PBEsol run on Au2Ag6As in Immm finished: computed VBM–CBM gap = 0.0 eV
HSE06+D3(BJ) run on O in I4/mmm, at 4 GPa finished: computed VBM–CBM gap = 0.0 eV